orthorhombic Mg<sub>2</sub>Rh<sub>2</sub>Ge (No. 71) / DFT (r2SCAN) / avg. Bader charge (Mg) 1.58 e / avg. Bader charge (Rh) -1.59 e / avg. Bader charge (Ge) 0.01 e
monoclinic FrLi<sub>3</sub>Po<sub>2</sub> (No. 12) / r²SCAN+rVV10 / avg. Bader charge (Fr) 0.75 e / avg. Bader charge (Li) 0.87 e / avg. Bader charge (Po) -1.68 e
monoclinic K<sub>3</sub>PaPu<sub>2</sub>Se<sub>6</sub> (No. 12) / r²SCAN+rVV10 / avg. Bader charge (K) 0.80 e / avg. Bader charge (Pa) 2.07 e / avg. Bader charge (Pu) 1.62 e / avg. Bader charge (Se) -1.28 e
orthorhombic Cs<sub>5</sub>Cu<sub>3</sub>I<sub>2</sub>Cl<sub>6</sub> (No. 63) / r²SCAN+rVV10 / avg. Bader charge (Cs) 0.85 e / avg. Bader charge (Cu) 0.50 e / avg. Bader charge (I) -0.57 e / avg. Bader charge (Cl) -0.77 e
tetragonal La<sub>2</sub>In<sub>3</sub> (No. 127) / DFT (r2SCAN) / avg. Bader charge (La) 1.31 e / avg. Bader charge (In) -0.87 e
C13H10O4S2 (P21/m) / r²SCAN+rVV10 / avg. Bader charge (C) 0.10 e / avg. Bader charge (H) 0.07 e / avg. Bader charge (O) -1.27 e / avg. Bader charge (S) 1.55 e
orthorhombic La<sub>3</sub>Pt<sub>2</sub>Zn<sub>9</sub> (No. 71) / DFT (r2SCAN) / avg. Bader charge (La) 1.43 e / avg. Bader charge (Pt) -1.25 e / avg. Bader charge (Zn) -0.20 e
rhombohedral KLi<sub>2</sub>TlF<sub>6</sub> (No. 146) / DFT (r2SCAN) / avg. Bader charge (K) 0.89 e / avg. Bader charge (Li) 0.92 e / avg. Bader charge (Tl) 1.91 e / avg. Bader charge (F) -0.77 e
monoclinic Ba<sub>2</sub>Sr<sub>3</sub>Pd<sub>2</sub> (No. 12) / DFT (r2SCAN) / avg. Bader charge (Ba) 0.79 e / avg. Bader charge (Sr) 0.85 e / avg. Bader charge (Pd) -2.06 e
Sr2CuPuS5 (Cmc21) / DFT (r2SCAN) / avg. Bader charge (Sr) 1.55 e / avg. Bader charge (Cu) 0.59 e / avg. Bader charge (Pu) 1.93 e / avg. Bader charge (S) -1.13 e
tetragonal La<sub>2</sub>Pd<sub>3</sub>PtGe<sub>4</sub> (No. 115) / DFT (r2SCAN) / avg. Bader charge (La) 1.62 e / avg. Bader charge (Pd) -0.75 e / avg. Bader charge (Pt) -1.01 e / avg. Bader charge (Ge) 0.00 e
monoclinic Rb<sub>3</sub>CeNd<sub>2</sub>Se<sub>6</sub> (No. 12) / r²SCAN+rVV10 / avg. Bader charge (Rb) 0.79 e / avg. Bader charge (Ce) 1.82 e / avg. Bader charge (Nd) 1.89 e / avg. Bader charge (Se) -1.33 e
tetragonal SrMg<sub>2</sub>Au<sub>4</sub> (No. 139) / DFT (r2SCAN) / avg. Bader charge (Sr) 1.45 e / avg. Bader charge (Mg) 1.57 e / avg. Bader charge (Au) -1.15 e
Rb2CdP2O7 (P21/c) / DFT (r2SCAN) / avg. Bader charge (Rb) 0.90 e / avg. Bader charge (Cd) 1.41 e / avg. Bader charge (P) 3.85 e / avg. Bader charge (O) -1.56 e
tetragonal Mg<sub>2</sub>NiRh (No. 123) / DFT (r2SCAN) / avg. Bader charge (Mg) 1.57 e / avg. Bader charge (Ni) -1.37 e / avg. Bader charge (Rh) -1.77 e
monoclinic Cs<sub>5</sub>HgBi<sub>2</sub> (No. 15) / r²SCAN+rVV10 / avg. Bader charge (Cs) 0.65 e / avg. Bader charge (Hg) -0.56 e / avg. Bader charge (Bi) -1.34 e
tetragonal Y<sub>2</sub>RhPt<sub>3</sub>Ge<sub>4</sub> (No. 115) / DFT (r2SCAN) / avg. Bader charge (Y) 1.82 e / avg. Bader charge (Rh) -0.58 e / avg. Bader charge (Pt) -1.32 e / avg. Bader charge (Ge) 0.23 e
V6WMo3 (P21/m) / DFT (r2SCAN) / avg. Bader charge (V) 0.55 e / avg. Bader charge (W) -1.06 e / avg. Bader charge (Mo) -0.75 e
monoclinic Y<sub>6</sub>Cu<sub>2</sub>S (No. 14) / DFT (r2SCAN) / avg. Bader charge (Y) 1.11 e / avg. Bader charge (Cu) -2.43 e / avg. Bader charge (S) -1.78 e
CsTlBr4 (P212121) / r²SCAN+rVV10 / avg. Bader charge (Cs) 0.86 e / avg. Bader charge (Tl) 1.07 e / avg. Bader charge (Br) -0.48 e
rhombohedral CaMgS<sub>2</sub> (No. 166) / DFT (r2SCAN) / avg. Bader charge (Ca) 1.50 e / avg. Bader charge (Mg) 1.71 e / avg. Bader charge (S) -1.61 e
rhombohedral Li<sub>3</sub>SbSe<sub>3</sub> (No. 161) / DFT (r2SCAN) / avg. Bader charge (Li) 0.89 e / avg. Bader charge (Sb) 0.91 e / avg. Bader charge (Se) -1.19 e
trigonal PtAu<sub>2</sub> (No. 164) / DFT (r2SCAN) / avg. Bader charge (Pt) -0.07 e / avg. Bader charge (Au) 0.03 e
La2IrAg (Pnma) / DFT (r2SCAN) / avg. Bader charge (La) 1.34 e / avg. Bader charge (Ir) -1.75 e / avg. Bader charge (Ag) -0.94 e